First-principles data

[HSE06 ΔSCF on r²SCAN geometries] amorphous oxide with a metal composition of In:Ga:Zn = 5:1:6, In atom (neighbours O at 2.05, 2.07, 2.16, 2.19 and 2.22 Å; nearest metal In at 3.14 Å), defect-free, quenched sample 2 (remark: not checked against measurements; a learned potential made the glass): core-level In 3d binding-energy shift (relative to its element's mean in the defect-free film) = 0.15 eV
[LAK ΔSCF on r²SCAN geometries] amorphous oxide with a metal composition of In:Ga:Zn = 10:1:1, In atom (with a share of the trapped electrons; neighbours O at 2.19, 2.23, 2.27, 2.34 and 2.53 Å; nearest metal In at 2.77 Å; 3.47 Å from the defect) at interstitial H (charge -1; as a hydroxyl; nearest metals In at 2.5 Å, In at 2.6 Å, In at 2.8 Å, In at 2.8 Å and Zn at 3.4 Å) (remark: not checked against measurements; a learned potential made the glass; it may ionize in a larger cell; metals trap two of the electrons, and in HSE06 such forms are almost never as stable as charge +1; without the cell's charged background, about 0.2 eV higher per unit of positive charge): core-level In 3d binding-energy shift (relative to its element's mean in the defect-free film) = -0.40 eV
[r²SCAN ΔSCF] non-crystalline InGaZnO4, In atom (with a share of the trapped electrons; neighbours O at 2.15, 2.25, 2.29 and 2.31 Å; nearest metal Zn at 2.88 Å; 2.98 Å from the defect) at interstitial H (charge -1; as a hydroxyl; nearest metals Zn at 2.3 Å, Ga at 2.3 Å, Ga at 2.5 Å, Ga at 2.6 Å and Zn at 2.9 Å) (remark: not checked against measurements; a learned potential made the glass; it may ionize in a larger cell; metals trap two of the electrons, and in HSE06 such forms are almost never as stable as charge +1; without the cell's charged background, about 0.2 eV higher per unit of positive charge): core-level In 3d binding-energy shift (relative to its element's mean in the defect-free film) = -0.91 eV
[HSE06 ΔSCF on r²SCAN geometries] amorphous In-Ga oxide (In:Ga = 1:1), In atom (neighbours O at 2.13, 2.22, 2.30, 2.36, 2.36 and 2.54 Å; H at 1.95 Å; nearest metal Ga at 3.19 Å; 1.95 Å from the defect) at an O vacancy holding two H (charge 0; as two H on metals; the missing O was bonded to 1 In and 2 Ga; nearest metals Ga at 1.9 Å, Ga at 2.0 Å, In at 2.2 Å, In at 3.2 Å and Ga at 3.2 Å) (remark: not checked against measurements; a learned potential made the glass): core-level In 3d binding-energy shift (relative to its element's mean in the defect-free film) = 0.24 eV
[HSE06 ΔSCF on r²SCAN geometries] amorphous oxide with a metal composition of In:Ga:Zn = 3:1:2, In atom (with a share of the trapped electrons; neighbours O at 2.13, 2.13, 2.22, 2.52 and 2.63 Å; nearest metal In at 3.15 Å; 1.77 Å from the defect) at an O vacancy (charge 0; the missing O was bonded to 3 In; nearest metals In at 1.8 Å, In at 1.8 Å, In at 2.1 Å, Ga at 3.6 Å and Zn at 3.7 Å) (remark: not checked against measurements; a learned potential made the glass): core-level In 3d binding-energy shift (relative to its element's mean in the defect-free film) = -0.42 eV
[HSE06 ΔSCF on r²SCAN geometries] amorphous oxide with a metal composition of In:Ga:Zn = 2:3:1, In atom (with a share of the trapped electrons; neighbours O at 2.08, 2.15 and 2.20 Å; nearest metal Ga at 2.75 Å; 1.77 Å from the defect) at an O vacancy (charge 0; the missing O was bonded to 1 In and 3 Ga; nearest metals In at 1.8 Å, Ga at 2.0 Å, Ga at 2.3 Å, Ga at 2.3 Å and Zn at 3.5 Å) (remark: not checked against measurements; a learned potential made the glass): core-level In 3d binding-energy shift (relative to its element's mean in the defect-free film) = -0.99 eV
[HSE06 ΔSCF on r²SCAN geometries] amorphous In2O3, In atom (neighbours O at 2.12, 2.15, 2.30, 2.31, 2.39 and 2.58 Å; H at 1.84 Å; nearest metal In at 3.14 Å; 1.84 Å from the defect) at interstitial H (charge -1; as H on metal; nearest metals In at 1.8 Å, In at 2.0 Å, In at 2.2 Å, In at 3.0 Å and In at 3.4 Å) (remark: not checked against measurements; a learned potential made the glass; usually not the lowest form at this charge; includes a lasting rearrangement of the glass; without the cell's charged background, about 0.2 eV higher per unit of positive charge): core-level In 3d binding-energy shift (relative to its element's mean in the defect-free film) = 0.07 eV
[HSE06 ΔSCF on r²SCAN geometries] amorphous oxide with a metal composition of In:Ga:Zn = 4:2:3, In atom (with a share of the trapped electrons; neighbours O at 2.11, 2.12, 2.17 and 2.20 Å; nearest metal Zn at 2.60 Å; 2.17 Å from the defect) at an O vacancy holding one H (charge -1; as H on metal; the missing O was bonded to 1 In, 1 Ga and 2 Zn; nearest metals Zn at 1.6 Å, In at 2.0 Å, In at 2.2 Å, Zn at 2.3 Å and Ga at 3.0 Å) (remark: not checked against measurements; a learned potential made the glass; it may ionize in a larger cell; metals trap two of the electrons, and in HSE06 such forms are almost never as stable as charge +1; without the cell's charged background, about 0.2 eV higher per unit of positive charge): core-level In 3d binding-energy shift (relative to its element's mean in the defect-free film) = -0.09 eV
[HSE06 ΔSCF on r²SCAN geometries] amorphous indium gallium oxide with an atomic In:Ga ratio of 3:1, In atom (with a share of the trapped electrons; neighbours O at 2.07, 2.15, 2.16 and 2.19 Å; nearest metal In at 2.87 Å; 2.19 Å from the defect) at an O vacancy (charge 0; the missing O was bonded to 4 In; nearest metals In at 1.8 Å, In at 2.2 Å, In at 2.3 Å, In at 2.4 Å and Ga at 3.6 Å) (remark: not checked against measurements; a learned potential made the glass): core-level In 3d binding-energy shift (relative to its element's mean in the defect-free film) = -0.31 eV
[r²SCAN ΔSCF] amorphous indium zinc oxide with an atomic In:Zn ratio of 1:1, In atom (with a share of the trapped electrons; neighbours O at 2.04, 2.42 and 2.43 Å; H at 2.35 Å; nearest metal In at 2.82 Å; 2.22 Å from the defect) at an O vacancy holding one H (charge -1; as H on metal; the missing O was bonded to 1 In and 3 Zn; nearest metals Zn at 1.8 Å, Zn at 2.1 Å, In at 2.2 Å, Zn at 2.4 Å and Zn at 3.3 Å) (remark: not checked against measurements; a learned potential made the glass; it may ionize in a larger cell; metals trap two of the electrons, and in HSE06 such forms are almost never as stable as charge +1; without the cell's charged background, about 0.2 eV higher per unit of positive charge): core-level In 3d binding-energy shift (relative to its element's mean in the defect-free film) = -0.09 eV
[r²SCAN ΔSCF] amorphous indium zinc oxide with an atomic In:Zn ratio of 2:1, In atom (with a share of the trapped electrons; neighbours O at 2.14, 2.23, 2.23, 2.26 and 2.48 Å; nearest metal Zn at 3.07 Å; 3.73 Å from the defect) at interstitial H (charge -1; as a hydroxyl; nearest metals Zn at 2.6 Å, In at 2.7 Å, In at 2.8 Å, Zn at 2.9 Å and In at 3.1 Å) (remark: not checked against measurements; a learned potential made the glass; it may ionize in a larger cell; metals trap two of the electrons, and in HSE06 such forms are almost never as stable as charge +1; without the cell's charged background, about 0.2 eV higher per unit of positive charge): core-level In 3d binding-energy shift (relative to its element's mean in the defect-free film) = -0.27 eV
[LAK ΔSCF on r²SCAN geometries] amorphous oxide with a metal composition of In:Ga:Zn = 1:3:6, In atom (with a share of the trapped electrons; neighbours O at 2.11, 2.24, 2.30 and 2.32 Å; nearest metal Zn at 2.89 Å; 1.76 Å from the defect) at an O vacancy (charge 0; the missing O was bonded to 1 In, 1 Ga and 1 Zn; nearest metals Ga at 1.7 Å, In at 1.8 Å, Zn at 2.5 Å, Zn at 3.3 Å and Zn at 3.5 Å) (remark: not checked against measurements; a learned potential made the glass): core-level In 3d binding-energy shift (relative to its element's mean in the defect-free film) = -0.20 eV
[HSE06 ΔSCF on r²SCAN geometries] amorphous oxide with a metal composition of In:Ga:Zn = 2:1:1, In atom (with a share of the trapped electrons; neighbours O at 2.09, 2.12, 2.19 and 2.53 Å; nearest metal In at 2.93 Å; 4.32 Å from the defect) at interstitial H (charge -1; as a hydroxyl; nearest metals Ga at 2.5 Å, Ga at 2.6 Å, In at 2.7 Å, In at 2.7 Å and In at 2.8 Å) (remark: not checked against measurements; a learned potential made the glass; metals trap two of the electrons, and in HSE06 such forms are almost never as stable as charge +1; includes a lasting rearrangement of the glass; without the cell's charged background, about 0.2 eV higher per unit of positive charge): core-level In 3d binding-energy shift (relative to its element's mean in the defect-free film) = 0.18 eV
[HSE06 ΔSCF on r²SCAN geometries] amorphous In-Zn oxide (In:Zn = 1:2), In atom (with a share of the trapped electrons; neighbours O at 2.07, 2.11, 2.26 and 2.33 Å; nearest metal In at 3.05 Å; 2.78 Å from the defect) at interstitial H (charge -1; as a hydroxyl; nearest metals Zn at 2.4 Å, Zn at 2.5 Å, In at 2.6 Å, In at 2.6 Å and In at 2.8 Å) (remark: not checked against measurements; a learned potential made the glass; it may ionize in a larger cell; metals trap two of the electrons, and in HSE06 such forms are almost never as stable as charge +1; includes a lasting rearrangement of the glass; without the cell's charged background, about 0.2 eV higher per unit of positive charge): core-level In 3d binding-energy shift (relative to its element's mean in the defect-free film) = -0.63 eV
[LAK ΔSCF on r²SCAN geometries] amorphous In-Ga-Zn oxide (In:Ga:Zn = 4:1:1), In atom (with a share of the trapped electrons; neighbours O at 2.07, 2.11 and 2.16 Å; nearest metal In at 2.69 Å; 4.13 Å from the defect) at interstitial H (charge -1; as a hydroxyl; nearest metals In at 2.4 Å, In at 2.4 Å, In at 2.5 Å, In at 2.9 Å and Ga at 3.0 Å) (remark: not checked against measurements; a learned potential made the glass; metals trap two of the electrons, and in HSE06 such forms are almost never as stable as charge +1; includes a lasting rearrangement of the glass; without the cell's charged background, about 0.2 eV higher per unit of positive charge): core-level In 3d binding-energy shift (relative to its element's mean in the defect-free film) = -0.08 eV
[r²SCAN ΔSCF on HSE06 geometries] a-HfO2/a-InGa3Zn2O8 stack, In atom (bonded to 6 O at 2.08 to 2.46 Å; 3.5 Å into the amorphous InGa3Zn2O8 from the interface) in a stack (remark: atoms' shifts narrowly missed their lab check; one small model of the interface): core-level In 3d binding-energy shift (relative to the mean line inside the amorphous InGa3Zn2O8) = -0.12 eV
[LAK ΔSCF on r²SCAN geometries] amorphous oxide with a metal composition of In:Ga:Zn = 3:1:1, In atom (neighbours O at 2.00, 2.05, 2.08 and 2.14 Å; nearest metal Zn at 2.86 Å; 2.61 Å from the defect) at interstitial H (charge +1; as a hydroxyl; nearest metals In at 2.6 Å, In at 2.7 Å, In at 2.8 Å, Ga at 2.8 Å and In at 3.0 Å) (remark: not checked against measurements; a learned potential made the glass; without the cell's charged background, about 0.2 eV higher per unit of positive charge): core-level In 3d binding-energy shift (relative to its element's mean in the defect-free film) = 0.36 eV
[LAK ΔSCF on r²SCAN geometries] amorphous indium zinc oxide with an atomic In:Zn ratio of 5:1, In atom (with a share of the trapped electrons; neighbours O at 2.16, 2.18, 2.18, 2.27 and 2.30 Å; nearest metal In at 3.08 Å; 2.84 Å from the defect) at interstitial H (charge -1; as a hydroxyl; nearest metals In at 2.7 Å, In at 2.8 Å, In at 2.8 Å, In at 2.8 Å and In at 2.9 Å) (remark: not checked against measurements; a learned potential made the glass; metals trap two of the electrons, and in HSE06 such forms are almost never as stable as charge +1; includes a lasting rearrangement of the glass; without the cell's charged background, about 0.2 eV higher per unit of positive charge): core-level In 3d binding-energy shift (relative to its element's mean in the defect-free film) = -0.11 eV
[HSE06 ΔSCF on r²SCAN geometries] zinc-blende InP (space group F-43m), O on P's site, charge +1, atom: In with 1 O at 2.34 Å and 3 P at 2.57 Å, 2.3 Å from the defect (remark: such values missed their lab check, which had only other elements; one k-point can split like atoms by about 0.3 eV): core-level In 3d binding-energy shift (relative to the perfect crystal) = 0.72 eV
[LAK ΔSCF on r²SCAN geometries] amorphous oxide with a metal composition of In:Ga:Zn = 1:2:1, In atom (with a share of the trapped electrons; neighbours O at 2.08, 2.17, 2.34 and 2.34 Å; nearest metal In at 2.73 Å; 3.35 Å from the defect) at an O vacancy holding one H (charge -1; as H on metal; the missing O was bonded to 1 Ga and 3 Zn; nearest metals Zn at 1.7 Å, Zn at 1.8 Å, Zn at 2.3 Å, Ga at 2.8 Å and In at 3.5 Å) (remark: not checked against measurements; a learned potential made the glass; metals trap two of the electrons, and in HSE06 such forms are almost never as stable as charge +1; without the cell's charged background, about 0.2 eV higher per unit of positive charge): core-level In 3d binding-energy shift (relative to its element's mean in the defect-free film) = -0.53 eV
[r²SCAN ΔSCF on HSE06 geometries] a-Al2O3/a-InGaZnO4 stack, In atom (bonded to 5 O at 2.04 to 2.23 Å; 6.5 Å into the amorphous InGaZnO4 from the interface) in a stack (remark: atoms' shifts narrowly missed their lab check; one small model of the interface): core-level In 3d binding-energy shift (relative to the mean line inside the amorphous InGaZnO4) = 0.27 eV
[r²SCAN ΔSCF] amorphous In-Ga-Zn oxide (In:Ga:Zn = 3:2:1), In atom (neighbours O at 2.14, 2.16, 2.16, 2.18 and 2.24 Å; nearest metal Ga at 3.12 Å; 2.05 Å from the defect) at an O vacancy (charge +2; the missing O was bonded to 2 In and 1 Ga; nearest metals In at 2.0 Å, In at 2.4 Å, Ga at 2.6 Å, Ga at 3.0 Å and Ga at 3.4 Å) (remark: not checked against measurements; a learned potential made the glass; without the cell's charged background, about 0.2 eV higher per unit of positive charge): core-level In 3d binding-energy shift (relative to its element's mean in the defect-free film) = 0.41 eV
[LAK ΔSCF on r²SCAN geometries] amorphous oxide with a metal composition of In:Ga:Zn = 5:1:3, In atom (with a share of the trapped electrons; neighbours O at 2.17, 2.23, 2.24 and 2.25 Å; nearest metal Zn at 2.64 Å; 3.34 Å from the defect) at interstitial H (charge -1; as a hydroxyl; nearest metals Zn at 2.4 Å, Zn at 2.5 Å, In at 2.5 Å, In at 2.9 Å and In at 3.3 Å) (remark: not checked against measurements; a learned potential made the glass; it may ionize in a larger cell; metals trap two of the electrons, and in HSE06 such forms are almost never as stable as charge +1; includes a lasting rearrangement of the glass; without the cell's charged background, about 0.2 eV higher per unit of positive charge): core-level In 3d binding-energy shift (relative to its element's mean in the defect-free film) = -0.37 eV
[HSE06 ΔSCF on r²SCAN geometries] amorphous oxide with a metal composition of In:Ga:Zn = 1:1:2, In atom (with a share of the trapped electrons; neighbours O at 2.13, 2.17 and 2.24 Å; nearest metal Zn at 2.61 Å; 1.51 Å from the defect) at an O vacancy (charge 0; the missing O was bonded to 1 In, 1 Ga and 2 Zn; nearest metals In at 1.5 Å, Zn at 2.2 Å, Zn at 2.3 Å, Ga at 2.7 Å and Zn at 3.5 Å) (remark: not checked against measurements; a learned potential made the glass): core-level In 3d binding-energy shift (relative to its element's mean in the defect-free film) = -0.16 eV